{"formula": "V2Cu", "sg": "P21/m", "xc": "r²SCAN", "theoretical density [g/cm³]": 7.16, "formation energy ΔEcp relative to the most competing phases [meV/atom]": 18, "cohesive energy [eV/atom]": 4.40, "N(EF) [per eV per atom]": 0.64}
{"formula": "MgAl10GeN12", "sg": "P-42m, tetragonal", "xc": "HSE", "theoretical density [g/cm³]": 3.49, "formation energy ΔEcp relative to the most competing phases [meV/atom]": 40}